compound, symmetry, method, remark, E_f [eV per atom]
InSb3S3Te3, Pm, rev-vdW-DF2, -, -0.26
Fe3Co3Pt2 intermetallic, Fmmm, DFT-HSE06, doubtful: it includes the strain energy of another functional's geometry, -0.34
Mn7Co intermetallic, I4/mmm, SevenNet-0 (machine-learned potential), -, -0.01
La2Ir3CuAl4 intermetallic, P-4m2, DFT-r2SCAN, -, -0.80
iron gallium silicide Fe6GaSi, P-6m2, N12, -, -0.28
gallium aluminum arsenide GaAl2As3, P3m1, PET-OMat-S (machine-learned potential), -, -0.43
VHf4S4Se6, P3m1, PET-OMat-S (machine-learned potential), doubtful: it includes the strain energy of another functional's geometry, -1.23
cesium potassium rubidium telluride Cs3KRb2Te6, Imm2, DFT-r2SCAN, doubtful: it includes the strain energy of another functional's geometry, -0.99
GeHfO3, Pm-3m, DFT-r2SCAN, doubtful: two programs disagree under PBEsol, -2.33
W2TiS2Se2Te2, P3m1, r2SCAN+D3(BJ), -, -0.65
copper bismuth telluride Cu3BiTe4, P-43m, DFT (LDA), -, 0.00
UAuGa intermetallic, P6_3/mmc, DFT-r2SCAN, -, -0.46
LiIn3Sb2Te2, P-4m2, PET-MAD-S 1.6 (machine-learned potential), -, -0.51
Ta2W3Sn, Cmmm, DFT (LDA), doubtful: it includes the strain energy of another functional's geometry, 0.14
manganese iridium germanide MnIr4Ge6, I-42m, GAM, not the ground state, -0.17
Nb2Fe3Sn2 intermetallic, R3m, AM05, -, -0.21
FeRh4AuGa2, P4/mmm, DFT-r2SCAN, doubtful: it includes the strain energy of another functional's geometry, -0.38
niobium vanadium oxide NbVO5, P4/nmm, DFT-PBEsol, -, -2.52
lutetium scandium indium nitride LuSc2InN4, P2/m, DFT-PBEsol, -, -1.46
TiMoNi2Al4, Pmm2, DFT-HSE06, -, -0.36
CoCu4 intermetallic, P4_2/m, DFT-r2SCAN, doubtful: it includes the strain energy of another functional's geometry, 0.11
CuTePSe, R3m, DFT-HSE06, -, 0.06
NaHgN3O6, R3, MACE-MPA-0 (machine-learned potential), -, -0.62
Ca4ZnO5, I4, AM05, doubtful: it includes the strain energy of another functional's geometry, -2.69
W2Sn3S2Se8, P3m1, rev-vdW-DF2, -, -0.27
KCNO, Pbcm, SevenNet-0 (machine-learned potential), -, -1.06
Zr3Si5C8, P3m1, DFT-PBEsol, -, -0.02
TiNi7 intermetallic, P-6m2, DFT-PBEsol, -, -0.20
Na2InBS4, I-4, PET-OMAD-S (machine-learned potential), -, -0.79
WMo3CrC5, Amm2, DFT-r2SCAN, -, -0.11
Mo4Ir intermetallic, I4/m, MS1, -, 0.07
NaZnP, P-6m2, BEEF-vdW, -, -0.41